With PBE, we obtain for a neutral Al interstitial in AlGa3Sb4 (space group P-43m) (32-atom cell) a calculated gap between filled and empty levels of 0.000 eV.
With PBEsol, we obtain for AlTlSSe (space group R3m) a calculated gap between filled and empty levels of 0.000 eV.
Calculations on Br replacing Te (Br_Te) (next to 2 Mo and 1 W) in a sheet of MoWTe4 (12.5% Br) with PBEsol yield a calculated gap between filled and empty levels of 0.000 eV.
Calculations on AlIn3P2Sb2 (space group R3m) with PBEsol yield a calculated gap between filled and empty levels of 0.000 eV.
With PBE, we obtain for B replacing C (B_C) in zincblende tin monocarbide (25% B) a calculated gap between filled and empty levels of 0.000 eV.
Calculations on Si replacing Ga (Si_Ga) (site 1 of 3) in Al2Ga5Sb7 (space group Imm2) (1 in 10) with LDA yield a calculated gap between filled and empty levels of 0.000 eV.
With PBE, we obtain for Al replacing Sn (Al_Sn) (4-fold site) in SnSi2CGe2 (space group P3m1) (1 in 6) a calculated gap between filled and empty levels of 0.000 eV.
With PBEsol, we obtain for In2AgCuS4 (space group P-4m2) a calculated gap between filled and empty levels of 0.000 eV.
Calculations on a neutral Ge vacancy defect (v_Ge) in alpha-quartz germanium(IV) oxide (27-atom cell) with B3LYP yield a calculated gap between filled and empty levels of 2.816 eV, a net spin moment of the cell of 4 μB and a largest spin moment on one atom of 0.860 μB.
Calculations on a sheet of C with PBE0 yield a calculated gap between filled and empty levels of 0.000 eV.
Calculations on a neutral Mo vacancy defect (v_Mo) (next to 2 S and 4 Se) in MoSSe (space group Cm) (24-atom cell) with r2SCAN+D3(BJ) yield a calculated gap between filled and empty levels of 0.196 eV.
Calculations on Sn replacing Sb (Sn_Sb) in CsSbO3 (space group Pm-3m) (12.5% Sn) with PBEsol yield a calculated gap between filled and empty levels of 0.000 eV.
Calculations on neutral interstitial Cd (Cd_i) in CdSe (cadmium(II) selenide) (space group Cmc21) (under -0.8% of biaxial strain in the (11-20) plane, 32-atom cell) with HSE06@PBE yield a calculated gap between filled and empty levels of 0.614 eV.
Calculations on a neutral Fe vacancy defect (v_Fe) in rhombohedral ferric fluoride (32-atom cell) with HSE03 (remark: not the ground state; doubtful) yield a calculated gap between filled and empty levels of 2.009 eV, a net spin moment of the cell of 32 μB and a largest spin moment on one atom of 4.402 μB.
Calculations on Si substituting for Ga in InGa2As2Sb (space group Imm2) (under -1% of biaxial strain in the (001) plane (on the ordered crystal's own axes), 25% Si) with PBE+D3 yield a calculated gap between filled and empty levels of 0.000 eV.
With PBEsol, we obtain for Te replacing Sb (Te_Sb) (next to 2 Al and 2 Ga) in AlGa2AsSb2 (space group Cmc21) (12.5% Te) a calculated gap between filled and empty levels of 0.000 eV.
Calculations on Co replacing Cu (Co_Cu) (site 2 of 2) in VCu2KSe4 (space group Ama2) (25% Co) with PBE yield a calculated gap between filled and empty levels of 0.171 eV.
With PBEsol, we obtain for a freestanding sheet of TaZrS4 a calculated gap between filled and empty levels of 0.000 eV.
Calculations on a neutral Bi-on-Se antisite (6-fold site) in laitakarite (Bi4Se3) (space group R-3m) (28-atom cell) with PBE+D3(BJ) yield a calculated gap between filled and empty levels of 0.000 eV.
Calculations on BiK6SbS8 (space group Cm) with HSE06@PBE yield a calculated gap between filled and empty levels of 2.249 eV.
With SCAN, we obtain for Ga3In3PAs5 (space group P3m1) a calculated gap between filled and empty levels of 0.000 eV.
With rVV10, we obtain for a neutral Mo vacancy (site 1 of 3) in WMo3S3Te5 (space group Cm) (24-atom cell) a calculated gap between filled and empty levels of 0.000 eV.
Calculations on tetragonal copper cadmium germanium selenide with PBEsol yield a calculated gap between filled and empty levels of 0.000 eV.
With PBE0, we obtain for N replacing O (N_O) (next to 2 Ti) in HfTiO4 (hafnium titanate) (space group Pmc21) (6.25% N) a calculated gap between filled and empty levels of 3.227 eV, a net spin moment of the cell of 1 μB and a largest spin moment on one atom of 0.611 μB.
Calculations on Fe replacing Ge (Fe_Ge) (site 2 of 2) in SnGe2N4 (space group Cc) (12.5% Fe) with HSE06 yield a calculated gap between filled and empty levels of 1.084 eV, a net spin moment of the cell of 4 μB and a largest spin moment on one atom of 3.951 μB.
With WC, we obtain for a neutral As vacancy defect (v_As) (next to 3 Al and 1 Ga) in Al2GaAs3 (space group P3m1) (under +1% of biaxial strain in the (0001) plane ({111} on the underlying cubic axes), 54-atom cell) a calculated gap between filled and empty levels of 0.000 eV.
Calculations on Ge replacing In (Ge_In) in roquesite (copper indium disulfide) (1 in 8) with r2SCAN yield a calculated gap between filled and empty levels of 0.000 eV.
With HSE06, we obtain for Ge substituting for Si (site 2 of 4) in SnSi4C5 (space group R3m) (1 in 12) a calculated gap between filled and empty levels of 1.755 eV.
Calculations on Ti replacing Sc (Ti_Sc) (site 1 of 2) in Sc4YN5 (space group Immm) (25% Ti) with r2SCAN yield a calculated gap between filled and empty levels of 0.000 eV.
Calculations on a neutral O vacancy defect (v_O) (4-fold site) in In2Ge2O7 (indium digermanate) (space group Fd-3m) (44-atom cell) with LDA yield a calculated gap between filled and empty levels of 1.495 eV.
With PBEsol, we obtain for neutral Zn on the Ti site (Zn_Ti) in B2 ZnTi (32-atom cell) (remark: doubtful: the moment doesn't fit the electron count, so bands are partly filled on this k-mesh) a calculated gap between filled and empty levels of 0.000 eV.
With r2SCAN, we obtain for a neutral H interstitial in Sn2Si5Ge7 (space group Imm2) (28-atom cell) a calculated gap between filled and empty levels of 0.000 eV.